Simulation summary

r2SCAN+rVV10 gives InTl2NaI6 (space group R3) a convex hull distance ΔE_hull of 52 meV atom⁻¹, a cohesive energy of 2.51 eV atom⁻¹, a crystallographic density D_x of 5.46 g/cm3 and a ΔE_f with SOC of -0.745 eV atom⁻¹.
r2SCAN meta-GGA gives LaAsS (space group I4/mmm) a reflectivity at 450 nm of 29 %, a reflectivity at 550 nm of 27 %, a reflectivity at 633 nm of 55 % and a reflectivity at 650 nm of 57 %.
r2SCAN+U predicts that V2CrO6 (space group P-1) has a bulk elastic modulus of 82 GPa.
r2SCAN meta-GGA gives Cs3IO5 (space group Cmcm) a second-order elastic constant C44 of 11.7 GPa, a second-order elastic constant C55 of 18.8 GPa and a second-order elastic constant C66 of 15.7 GPa.
r2SCAN meta-GGA gives In3Ca2 (space group Fdd2) a reflectivity at 450 nm of 55 %, a reflectivity at 550 nm of 68 %, a reflectivity at 633 nm of 70 % and a reflectivity at 650 nm of 70 %.
r2SCAN meta-GGA predicts that PtCa2K3O6 (space group C2/m) has a magnetic moment of 0.08 μ_B/atom.
r2SCAN meta-GGA gives ordered Sr0.5Ca1.5Ga (space group Pmc21) a N(E_F) of 0.77 per eV per atom.
r2SCAN+rVV10 shifted to the HSE06 gap predicts that Na2HfO6H6 (space group R-3) has a static refractive index n(0) of 1.60, an ε_∞ of 2.57, a real refractive index (589 nm) of 1.62, a birefringence Δn at long wavelengths of 0.016, a birefringence at a wavelength of 589 nm of 0.012 and an Abbe coefficient of 57.